Calculated properties

formula, case, theory, remark, result
amorphous HfO2 surface with an OH density of 6.7 nm⁻², "reaction C2H5O* + H* → EtOH at a full inhibitor layer of ethanol (bound by EtOH + OH* → C2H5O* + H2O; 5.9 per nm²), slab cell with a surface area of 1.19 nm²", ωB97M-V//r2SCAN+rVV10, r2SCAN+rVV10 missed its lab check on layers' densities and losses; one patch of a glass that a learned potential made, "energy barrier 0.62 eV; E_rxn, adsorbed final state 0.15 eV; ΔE_r (gaseous product desorbed) 1.12 eV; desorption energy E_des of the gas-phase product 0.97 eV"
hydroxylated α-Al2O3(0001) with 15.3 bridging OH/nm², "reaction O-H* + O-SiCl3* → (O)2SiCl2* + HCl (later ligand exchange; following O-H* + SiCl4 → O-SiCl3* + HCl; the grafted Si is bonded to one O of the surface), lateral cell area of 1.37 nm²", HSE06-D3(BJ)//r2SCAN+rVV10, r2SCAN+rVV10 missed its lab check on barriers, "energy barrier 0.61 eV; energy barrier of the reverse surface reaction, from adsorbed products 0.30 eV; overall barrier height, largest energy difference between any state and a later, higher one, counting desorption 0.84 eV"
Cl-passivated Si(001)-(2×1) with one Ge atom immediately below the reaction site, "reaction SiH4(g) + Cl* → H* + SiH3Cl(g) (exchange with a surface group; the two bonds swap partners) at a surface Si atom, lateral cell area of 2.36 nm²", ωB97M-V//r2SCAN+rVV10 with a CCSD(T) cluster correction, not checked against measurements, "activation barrier from the adsorbed state 1.74 eV; E_TS − E(separated reactants) 1.59 eV; energy barrier of the reverse surface reaction, from adsorbed products 1.66 eV"
otherwise hydrogen-terminated 4H-SiC(0001) surface with steps one bilayer high, "reaction SiH3* → SiH2* + H* (decomposition of an adsorbed fragment; the group's H moves to a surface C atom that is two bonds from its site) at two neighbouring atoms of a step's edge (C-SiH3 and bare C), lateral cell area of 2.62 nm²", rev-vdW-DF2//r2SCAN+rVV10, r2SCAN+rVV10 missed its lab check on barriers, "energy barrier 0.59 eV; reverse barrier height E_b,rev 1.37 eV"